First-principles data

- trigonal SnGe14C [No. 156]: GFN1-xTB (tight binding) DOS near E_F (about ±0.4 eV) 0.138 states/eV per atom
- tetragonal Zn2CuTa [No. 99], Li replacing Zn (next to 4 Ta and 8 Zn), on 1 of 16 sublattice sites: hybrid DFT (HSE06) DOS near E_F (about ±0.4 eV) 0.340 states/eV per atom
- tetragonal Ni5Sc4Sr [No. 123]: HSE12 DOS near E_F (about ±0.2 eV) 0.435 states/eV per atom
- (100)-oriented orthorhombic Ba2CdAsBi surface [No. 36], film 7.1 angstroms in thickness: PET-MAD-S 1.6+D3(BJ) (machine-learned potential) specific surface energy 0.79 J/m²
- Mo2SSe2Te, Sb replacing Se (site 2 of 2) in a sheet, on 1 of 12 sublattice sites: r2SCAN+D3(BJ)-ATM energy of substitution 2.06 eV
- Ba2CuO3 [Immm], Hf substituting for Ba, 1 in 10: DFT (r2SCAN) (remark: doubtful: two programs disagree under PBEsol) energy of substitution -2.36 eV
- (110)-oriented tetragonal Al2Ru3Mo surface [No. 123], film 4.2 angstroms in thickness: PET-OMAD-S (machine-learned potential) specific surface energy 2.45 J/m²
- zinc oxide, Cr replacing Zn, on 1 of 24 sublattice sites: DFT (r2SCAN) (remark: doubtful: the moment doesn't fit the electron count, so bands are partly filled on this k-mesh) calculated largest E_g near the Fermi energy 0.873 eV, calculated HOMO-LUMO gap 0.000 eV; vs measured: undoped ZnO (P63mc): band gap 3.2 eV (300 K)
- β′-molybdenum trioxide, Ru replacing Mo (site 2 of 2), on 1 of 8 sublattice sites: DFT (r2SCAN) energy of substitution 5.72 eV
- MgZrNb2O8 [C2]: hybrid DFT (HSE06) calculated largest E_g near the Fermi energy 4.853 eV, calculated HOMO-LUMO gap 4.853 eV
- HfPdAgAl [F-43m], (110) surface, 11.4 Å film: DFT-PBEsol work function Φ 4.26 eV
- (11-20)-oriented rhombohedral Au4Rb3Cs surface [No. 166], film 11.5 angstroms in thickness: DFT-PBEsol IP 2.51 eV
- (001)-oriented orthorhombic NiTiSc surface [No. 62], film 3.7 angstroms in thickness: vdW-DF2 (remark: doubtful: it includes the strain energy of another functional's geometry) specific surface energy 1.37 J/m²
- monoclinic GaLaSe2 [No. 6], Te replacing Se (next to 1 Ga), dopant: Te, 12.5%: vdW-DF3-opt2 calculated largest E_g near the Fermi energy 0.565 eV, calculated HOMO-LUMO gap 0.565 eV
- trigonal palladium sulfide [No. 164], neutral Pd vacancy defect, 36-atom supercell at +2% (0001) epitaxial strain: DFT-PBEsol mean radial shift ⟨Δr⟩ of the defect's first neighbours (negative if inward) -0.018 Å, maximum displacement of a host atom from its unrelaxed position 0.152 Å
- cubic CdMgRb2F6 [No. 225], Hg replacing Cd, on 1 of 4 sublattice sites: DFT-PBEsol energy of substitution 2.41 eV
- Ir2PdSn4 [R-3m], Cd substituting for Sn (6-fold site), 1 in 16: DFT (r2SCAN) unit-cell edge length a 4.206 Å, lattice parameter c 28.22 Å, mean dopant–neighbour distance over the 6 closest atoms 2.850 Å, change in average atomic volume -0.045 %
- CdHgIn8Sb8Se2 [Cm]: PET-OMat-S (machine-learned potential) volume per atom 35.5 Å3/atom
- tetragonal GaRh2V [No. 123], Ru replacing Rh, on 1 of 16 sublattice sites: DFT-PBEsol energy of substitution 0.55 eV
- tetragonal Al2ScCu3SiSe8 [No. 81]: DFT (r2SCAN) volume per atom 23.0 Å3/atom
- (001)-oriented pyrite-type SiN2 surface, film 4.4 angstroms in thickness: TASK absorptance of the freestanding film at 589 nm 0.000 %, absorptance of the freestanding film at 193 nm 3.663 %
- orthorhombic Ni2Cu2AuZr [No. 44]: EAM (force field) volume per atom 13.6 Å3/atom
- (100)-oriented orthorhombic SnTi5 surface [No. 65], film 8.0 angstroms in thickness: DFT-PBEsol DOS near E_F (about ±0.2 eV) 1.410 states/eV per atom
- (010)-oriented orthorhombic Ga3PAs2 surface [No. 36], film 10.2 angstroms in thickness: HSE12 calculated E_g^dir 2.121 eV
- monoclinic HfGe3O8 [No. 10], neutral Hf vacancy defect, 48 atoms per supercell: DFT (r2SCAN) (remark: doubtful: the moment doesn't fit the electron count, so bands are partly filled on this k-mesh) cell spin magnetic moment 3.889 Bohr magnetons, maximum local spin moment 0.764 Bohr magnetons
- tetragonal CuLiSrO2 [No. 115]: DFT-PBEsol volume per atom 13.8 Å3/atom
- hexagonal Co5MnGe3 [No. 193], Zn replacing Co (11-fold site), on 1 of 20 sublattice sites: BEEF-vdW (remark: not the ground state; doubtful: it includes the strain energy of another functional's geometry) energy of substitution 0.94 eV
- monoclinic InZn2Y8 [No. 12]: PET-OMAD-S (machine-learned potential) formation energy from the elements -0.22 eV/atom
- Ca3IrIn3Ge2 [P-62m], (10-10) surface, 12.6 Å film: hybrid DFT (HSE06) work function Φ 3.16 eV
- orthorhombic In3RhMg2 [No. 51], neutral Mg vacancy defect (10-fold site), 24 atoms per supercell: hybrid DFT (HSE06) DOS near E_F (about ±0.4 eV) 0.340 states/eV per atom
- monoclinic hafnium digermanide [No. 15], As replacing Ge (6-fold site), on 1 of 20 sublattice sites: GAM DOS near E_F (about ±0.4 eV) 0.350 states/eV per atom
- orthorhombic alumina [No. 60], Mo replacing Al, dopant: Mo, 12.5%: PBEsol+DMFT largest persistent d-electron local moment in the paramagnet 2.785 Bohr magnetons, largest instantaneous d-electron local moment 2.947 Bohr magnetons